Simulation summary

gaseous Ti(OEt)2, name: diethoxotitanium; binary-encounter-Bethe (BEB) theory on Hartree-Fock orbitals with an ωB97M-V threshold (remark: not checked against measurements; Hartree-Fock's electronic state may differ from DFT's); total ionization cross section at an incident electron energy of 8 eV: 0.233 Å²; total ionization cross section at an incident electron energy of 10 eV: 0.517 Å²; total ionization cross section at an incident electron energy of 12 eV: 0.913 Å²; total ionization cross section at an incident electron energy of 15 eV: 2.34 Å²; total ionization cross section at an incident electron energy of 20 eV: 5.86 Å²; total ionization cross section at an incident electron energy of 30 eV: 11.3 Å²
Mo(110) slab with a p(2×1) array of O adatoms in threefold-coordinated hollows (½ monolayer), surface Mo atom (bonded to O and 10 Mo, and to N of the adsorbate; 1.1 Å below the adsorbate-free surface's top heavy atom) beside intact adsorbed imidazole, surface coverage 0.89 nm⁻²; PBEsol ΔSCF on r²SCAN+rVV10 geometries (remark: its lab check passed, but had no case like this; at best metastable, as a reacted form is lower); Fermi-referenced Mo 3d5/2 XPS binding energy calibrated to a single measured peak: 228.08 eV; Mo 3d5/2 relative binding energy (substrate line set to zero): 0.19 eV
fluorine-on-oxygen substitutional defect in amorphous indium-gallium-zinc oxide (In:Ga:Zn molar ratio of 2:1:2), O site with Zn–O = 1.97 Å and In–O = 2.04, 2.09 Å before defect formation; DFT-HSE06 (remark: a learned potential made the glass; not checked against measurements; one site in one model); reaction energy for filling the oxygen vacancy with ½F2 (charge state 0 → +1, Fermi level at the CBM, negative if favorable): -4.77 eV; reaction energy for filling the oxygen vacancy with ½F2 (charge state +2 → +1, Fermi level at the CBM, negative if favorable): -5.08 eV
clean c-TaN(100) with a distorted structure, C atom (in C3H10NSi; bonded to 3 H and Si; one of 2 alike) of reacted SiMe3(NHSiMe3) (split into C3H10NSi (on Ta) and C3H9Si (on Ta)), surface coverage 0.65 nm⁻²; r²SCAN on r²SCAN+rVV10 geometries (remark: the thin slab distorts; the surface is metastable, as it has a lower form; other products may be lower); net Bader charge of the carbon atom in the ground state: -0.72 e; initial-state ΔBE(C 1s) range across like atoms (max − min): 0.05 eV
RuF2 + H → RuF + HF reaction with all species adsorbed on Ru(0001); r²SCAN+rVV10//rev-vdW-DF2 (remark: the same calculation in rev-vdW-DF2 missed its lab check; a lower path, on which other bonds change too, may exist); E_act vs. separately adsorbed reactants: 1.31 eV
Ta(CH3)2Cl2 adsorbed on the (110) facet of Al3Ta with Al as the terminating layer; optB88-vdW//rev-vdW-DF2 (remark: the same calculation in rev-vdW-DF2 missed its lab check); E_form using solid Ta and CH4, HCl and H2 gases as references: -2.08 eV
Ge2 Ni2 Y1 (space group I4/mmm), structure optimized with r2SCAN; DFT-PBEsol; ρ₀λ product along a (constant mean free path approximation): 12.4 ×10⁻¹⁶ Ω m²; (ρ₀λ)_c, constant mean free path: 9.15 ×10⁻¹⁶ Ω m²; constant-mean-free-path ρλ (harmonic mean over the three principal axes): 11.1 ×10⁻¹⁶ Ω m²
gas-phase dissociation AlBr3(NHMe2)⁺ → AlBr2(NHMe2)⁺ + Br; ωB97M-V//ωB97X-D3(BJ) (remark: not checked against measurements); dissociation energy at 0 K: 1.03 eV
amorphous Al2O3 between TiN(001) electrodes with 5.2 more O per nm², model's 12 O atoms bonded to four Al in the amorphous Al2O3 in a stack; PBEsol on r²SCAN geometries (remark: atoms' shifts narrowly missed their lab check; one small model of the interface; the stack has a lower, rebuilt form; the shift's zero is unsure by a few tenths of an eV); avg. initial-state O 1s BE shift vs. the mean BE in a-Al2O3, 3–5.5 Å from the metal: 0.32 eV; lowest initial-state O 1s chemical shift referenced to the mean peak position in amorphous Al2O3 between 3 and 5.5 Å from the metal: -0.19 eV; highest oxygen 1s core-level binding-energy shift (initial state) from the average over the amorphous Al2O3 region 3 to 5.5 Å from the metal: 1.09 eV
alpha-GaN, orientationally averaged; HSE06 (partly with r²SCAN force constants) + Boltzmann transport (3- and 4-phonon and isotope scattering) (remark: only informally compared with measurements); thermal conductivity (lattice part, 200 K): 401 W m⁻¹ K⁻¹; thermal conductivity (lattice part, 300 K): 239 W m⁻¹ K⁻¹; thermal conductivity (lattice part, 400 K): 169 W m⁻¹ K⁻¹; thermal conductivity (lattice part, 600 K): 105 W m⁻¹ K⁻¹ [experiment: thermal conductivity = 2.3 W/(cm K) (bulk)]
gaseous TiI2, name: titanium diiodide; ωB97M-V//ωB97X-D3(BJ) (remark: not checked against measurements; a ground state's spin is unsure; probably a little low, as the bonds to iodine come out too short); vertical detachment energy (VDE) of the anion: 1.75 eV
interstitial H in a non-crystalline In-Ga-Zn mixed oxide (In:Ga:Zn = 4:1:1 by moles of metal), q = -1, d(H–In) = 1.84, 2.11, 2.41 Å, shortest d(H–O) = 2.45 Å; DFT-r2SCAN (remark: a learned potential made the glass; this method's wavenumbers just missed their lab check); highest harmonic wavenumber of H: 1488 cm-1; Bader net charge on hydrogen: -0.46 e
the gas-phase reaction AlH2(NH2) → AlH + NH3; r²SCAN-D4//PBE0-D3(BJ) (remark: not checked against measurements; the program warned about an electronic state); enthalpy of activation at 298 K (one step): 281.0 kJ mol⁻¹
fcc Cu, substitutional vanadium; DFT-PBEsol; m_loc (solute): 1.5 μ_B; defect-induced change in total magnetic moment: 2.3 μ_B
ligand redistribution TaI5(g) + AlH3(g) → TaHI4(g) + AlH2I(g); ωB97X-D3(BJ); change in entropy from reactants to products at 298 K and 1 bar: 29.8 J/(mol K); zero-point energy correction to the reaction enthalpy: 6.9 kJ mol⁻¹
clean RuAl(110), surface Ru atom (bonded to 6 Al and 4 Ru, and to N of the adsorbate; 0.2 Å above the adsorbate-free surface's top heavy atom; one of 2 alike) beside intact adsorbed NH2, surface coverage 1.00 nm⁻²; r²SCAN+rVV10; shortest Ru-Al bond distance: 2.59 Å; Ru-Al bond length (max): 2.75 Å; shortest Ru–Ru bond: 2.87 Å; largest bonded Ru–Ru distance: 3.09 Å; Ru(surface)-N(adsorbate) bond distance: 2.09 Å
low-density amorphous InGaZnO4 (5.53 g/cm³), Zn atom (bonded to 4 O at 1.89 to 2.03 Å), pristine structure from quench run 8; r²SCAN with semicore states (remark: such values missed their lab check; a learned potential made the glass; the sign means little, as η is near 1); C_Q(⁶⁷Zn): -17.0 MHz
CoCp2 adsorbed on bare Co(0001), associative (non-dissociative) adsorption at 1.19 nm⁻²; r²SCAN+rVV10 (remark: partly dissociated, with a bond stretched by over 18%; at best metastable, as a reacted form is lower in r2SCAN+rVV10); min d(Co–Co) (adsorbate–substrate): 2.26 Å; d_min(C_ads-Co_surf): 2.21 Å; d_min(H_ads-Co_surf): 1.85 Å; largest change in cobalt-carbon bond length on adsorption: 1.294 Å; maximum change in C–C bond length upon adsorption: 0.040 Å; largest change in carbon-hydrogen bond length on adsorption: 0.036 Å
CsCl-structure NiAl(110) / 3-plane Ta-terminated rock-salt TaN(111) / CsCl-structure NiAl(110), lowest layer named first, shared in-plane supercell holding 8:11:8 surface cells, peak strain 2.4%, angle between close-packed rows across the lower interface 8°, across the upper 8°; DFT-r2SCAN (remark: this method missed its lab check; an idealized interface); adhesive work between TaN and the NiAl above it: 4.03 J/m^2
β-Si3N4(0001) surface with 6.0 NH2/nm² and 6.0 NH/nm², reaction N-H* + AlCl3 → N-AlCl2* + HCl (first ligand exchange), surface supercell of 1.50 nm²; transition-state theory on ωB97M-V//r²SCAN+rVV10 (remark: r2SCAN+rVV10 missed its lab check on barriers; the products lie above the transition state; the saddle may be that of another motion); base-10 logarithm of the rate constant (s⁻¹) at 100 °C, with the adsorbed state as the initial state: -4.3; base-10 logarithm of the rate constant (s⁻¹) at 200 °C, with the adsorbed state as the initial state: -0.6; base-10 logarithm of the rate constant (s⁻¹) at 300 °C, with the adsorbed state as the initial state: 1.8; base-10 logarithm of the rate constant (s⁻¹) at 400 °C, with the adsorbed state as the initial state: 3.5
gas-phase protolysis Si(CH3)3(N(CH3)2) + CH3OH → Si(CH3)3(OCH3) + HN(CH3)2; ωB97X-D3(BJ); Δ‡S at 298 K and 1 bar (singlet PES, referenced to separated reactants): -177.8 J/(mol K); zero-point vibrational energy contribution to the enthalpy of activation from separated reactants along the singlet path: -0.8 kJ mol⁻¹
amorphous Ga-Zn oxide (Ga:Zn = 1:5), O atom (bonded to 1 Ga and 2 Zn; 3.85 Å from the defect) at an O vacancy holding one H (charge -1; as H on metal; the missing O was bonded to 4 Zn; nearest metals Zn at 1.7 Å, Zn at 2.1 Å, Zn at 2.2 Å, Zn at 2.7 Å and Ga at 3.1 Å); LAK on r²SCAN geometries (remark: such values missed their lab check; a learned potential made the glass; it may ionize in a larger cell; metals trap two of the electrons, and in HSE06 such forms are almost never as stable as charge +1); ¹⁷O quadrupole coupling C_Q (eQV_zz/h): 4.23 MHz
a 4-atom Ru cluster on Rh(111), lowest form found, unreacted with the surface; DFT-PBEsol (remark: the same calculation in r2SCAN+rVV10 missed its lab check); energy released per atom when isolated adatoms aggregate into the cluster (positive if exothermic): 0.97 eV; binding energy of one atom to the rest of the adsorbed cluster, relative to an isolated adatom (positive if bound): 1.52 eV; energy per atom relative to the bulk metal: 1.44 eV; per-atom atomization energy of the supported cluster, to free atoms and the bare surface: 6.33 eV; fragmentation energy, N → 2 + 2 atoms, both fragments adsorbed: 1.92 eV
a free-standing (111) film of 5 cation layers cut from monoclinic (P21/c) HfO2, with 2 × (O replaced by 2 F) on each face per 49 Å² cell; r²SCAN+rVV10 (remark: not checked against measurements); tensile (+) or compressive (−) surface stress along the cell's 7.26 Å axis: 2.29 N/m; surface stress perpendicular to the 7.26 Å cell edge (tensile positive): 1.61 N/m; absolute shear surface stress along the 7.26 Å lattice vector: 0.17 N/m
amorphous SiO2 surface with 4.1 OH groups per nm², band of the antisymmetric Si-O stretch of O bonded to two Si (one mode per cell) at the reacting site after the step O-SiHCl2* + H2O → O-SiHCl(OH)* + HCl (earlier: SiHCl3 binds at O-H and loses Cl as HCl), simulation cell of 1.5 nm²; DFT-PBEsol (remark: not checked against measurements; one small patch, and a learned potential made the glass; the product may have lower forms; rough, from few k-points); per-cell infrared absorption intensity summed over x and y in the surface plane: 270 km/mol
nitrogen-on-oxygen substitutional defect in amorphous indium-gallium-zinc oxide (In:Ga:Zn molar ratio of 1:4:1), averaged over 3 defect sites whose anion is coordinated to 2 Ga and 1 Zn, electron chemical potential at the CBM, atomic reservoirs ½N2 and ½O2; DFT-HSE06 (remark: a learned potential made the glass; not checked against measurements, and a related check on crystals missed; a single hole may be bound too weakly); E_f (q = 0): 4.59 eV
Ca-Ta co-doped wurtzite GaN with 33.3% Ca and 16.7% Ta on the cation sites, stress-free, one Ga24Ca16Ta8N48 SQS, homogeneous ferroelectric reversal along the path through the layered-hexagonal nonpolar reference; DFT-r2SCAN (remark: the same calculation in r2SCAN+rVV10 missed its lab check; real films switch at far lower fields); homogeneous-switching coercive field from the path's steepest slope, forward: 15.9 MV/cm; intrinsic coercive field from the maximum slope of the switching path, backward: 17.8 MV/cm
Li–Co pair (neutral atoms, isolated), lowest-energy state found, with respect to the isolated atoms; scalar-relativistic ωB97M-V (remark: not checked against measurements); interatomic potential energy U(r) at r = 0.7 Å: 60.00 eV; interatomic potential energy U(r) at r = 0.8 Å: 35.02 eV; interatomic potential energy U(r) at r = 0.9 Å: 20.89 eV; interatomic potential energy U(r) at r = 1 Å: 12.94 eV; interatomic potential energy U(r) at r = 1.1 Å: 8.119 eV; interatomic potential energy U(r) at r = 1.2 Å: 5.271 eV
a 5-atom Sn cluster on Si(111), with one H on each top Si atom, lowest form found, unreacted with the surface; DFT-PBEsol (remark: the same calculation in r2SCAN+rVV10 missed its lab check; rests on an intact structure that is metastable against reacting with the surface); energy released per atom when isolated adatoms aggregate into the cluster (positive if exothermic): 1.77 eV; binding energy of one atom to the rest of the adsorbed cluster, relative to an isolated adatom (positive if bound): 2.52 eV; fragmentation energy, N → 3 + 2 atoms, both fragments adsorbed: 3.06 eV
amorphous multicomponent oxide with In, Ga and Zn cations in a mole ratio of 3:1:1, Zn atom (bonded to 4 O; 2.66 Å from the defect) at an O vacancy (charge +2; the missing O was bonded to 1 In and 2 Ga; nearest metals Ga at 2.0 Å, In at 2.1 Å, Ga at 2.3 Å, Zn at 2.7 Å and In at 3.4 Å); HSE06 on r²SCAN geometries (remark: such values missed their lab check; a learned potential made the glass); C_Q(⁶⁷Zn): -15.7 MHz
corundum (Al2O3), ruthenium at the aluminum position (Ru_Al), total spin moment of 2 μB in the -3 charge state and 1 μB in the -4 charge state, with a metastable structure in the -3 charge state; DD-r²SCAN (remark: one charge is never the lowest (negative U); an unsure charge correction; one vibration describes it poorly; from an extrapolated curve; such barriers missed their lab check, and real ones can be far lower); Marcus-theory energy barrier to electron capture, initial charge -3: 0.36 eV
LuNi2Ge2 (space group I4/mmm); r²SCAN + Boltzmann transport (remark: this method missed its lab check); phonon-limited electron mean free path at 295 K along the a axis, calculated as ρλ divided by the phonon-limited resistivity: 4.01 nm; c-axis electron mean free path at 295 K, ρλ/ρ_ph: 5.46 nm; a-axis electron mean free path at 295 K (current-weighted average): 5.19 nm; current-weighted electron MFP along c at 295 K: 6.22 nm